Computed values

According to DFT (r2SCAN), Ni2La2O5 in Pbam has a maximum local moment m_max of 1.40 μB, a spontaneous magnetization of 0.00 T and an energy gain of the FM state over the most stable alternative spin configuration of -133 meV per magnetic atom.